First-principles data

| formula | system | method | remark | work function of the surface without the monolayer [eV] |
|---|---|---|---|---|
| pristine (110) facet of Ta | ordered monolayer of the thiol C6HF5S (R-SH → RS* + ½ H2, R = pentafluorophenyl), 3.72 molecules per nm², 2 per cell | rev-vdW-DF2 | not checked against measurements | 5.00 |
| bare Al(111) | ordered monolayer of the thiol C11H22S (R-SH → RS* + ½ H2, R = undec-10-enyl), 4.15 molecules per nm², 2 per cell | optB88-vdW on rev-vdW-DF2 geometries | not checked against measurements; noisy by about 0.05 eV | 4.21 |
| pristine (110) facet of Cu | ordered monolayer of the thiol C6H6S (R-SH → RS* + ½ H2, R = phenyl), 3.72 molecules per nm², 1 per cell | BEEF-vdW on rev-vdW-DF2 geometries | not checked against measurements | 4.66 |